DFT results

compound  symmetry  system  method  remark  result  experiment
LiSrBi  Pnma  -  optB88-vdW  -  average volume per atom 29 Å³/atom  -
TiZnSb2(101)  #122  -  r2SCAN  may be polar  surface energy σ 0.2 J m⁻²  -
KNbTe2  P63/mmc  -  a fit to the RPA's screening (on r2SCAN's bands)  -  inverse range of the dielectric screening 1.22 Å⁻¹  -
Ca3Bi2Te6  P2/m  -  r2SCAN+rVV10  -  average volume per atom 34 Å³/atom  -
molybdenum trioxide (MoO3)  #176  -  r2SCAN, harmonic  -  r2SCAN frequency of the lowest optical mode at Γ (negative values denote imaginary frequencies) 45 cm⁻¹; r2SCAN maximum zone-center phonon frequency without the nonanalytic correction 1046 cm⁻¹; DFT (r2SCAN) frequency of the lowest-lying period-doubling lattice mode (imaginary taken as negative) 19 cm⁻¹; r2SCAN most negative phonon frequency (0 if no imaginary modes) 0 cm⁻¹; maximum phonon frequency (r2SCAN) 1054 cm⁻¹; r2SCAN phonon frequency averaged over all modes 410 cm⁻¹  MoO3 (Pnma): highest zone-centre phonon = 1004 cm⁻¹ (298 K, b_u Mo-O stretch, infrared)
MnFe2TiO6  R3  gap: HSE06, wavelength: 589, thickness: 30  an independent-particle absorption spectrum (r2SCAN+U, shifted to HSE06's gap)  -  computed energy of the absorption threshold above the fundamental gap 0.06 eV; refractive index at a wavelength of 589 nm 3.03; birefringence Δn at 589 nm 0.133  -
Pb4Hf3TiO12  #6  -  MPB, on r2SCAN with the gap of HSE06  -  minimum center-to-center spacing of two waveguides at a wavelength of 532 nm 657 nm  -
Sc2Si4O11  #2  -  r2SCAN  -  total magnetic moment per atom 0.0 μ_B/atom  -
zinc-blende BeS  F-43m  (110) surface  r2SCAN+rVV10  -  valence band maximum below the vacuum level 6.7 eV  -
KSbO3-type Bi3Os3O11  -  -  r2SCAN  the magnetic order is undecided  total magnetic moment per atom 0.0 μ_B/atom  -
Zn2Sc2O5  R3m  -  r2SCAN  -  proportion of the positive part of the thermal expansion coefficient α at 300 K cancelled by phonons with Grüneisen parameter γ < 0, from the r2SCAN functional 10 %; αV/3 at 300 K (r2SCAN, full QHA) 6.0 ppm/°C  -
Y2Mo4O15  #14  -  r2SCAN  -  lattice thermal conductivity along the most conductive direction at 300 K (BTE, r2SCAN) 1.33 W/(m·K)  -
PdVB5P6O26  P2  (171) surface  r2SCAN  perhaps lowered by a distortion  surface energy σ 1.2 J m⁻²  -
Mo2SiP  #187  spin-orbit: if heavy  r2SCAN  -  line resistivity at 8 nm linewidth and 300 K (square cross-section, r2SCAN with any spin-orbit coupling correction) 28.2 uOhm cm  -
HfBeSi  P63/mmc  -  PBEsol  -  shear modulus of elasticity 125 GPa; elastic modulus (E) 294 GPa  -
Ca2GeTeO7  #74  -  HSE06  -  average volume per atom 12 Å³/atom  -